Calculated properties

We ran r2SCAN+U on Cu₄Al₇SbO₁₆ (#10) (remark: the magnetic order is undecided) and found that its net moment is 0.07 μB/atom. When the (10-1) surface of Ba4HgSn11O16 (Pm) is calculated with r2SCAN meta-GGA, the surface energy is 0.36 J/m2.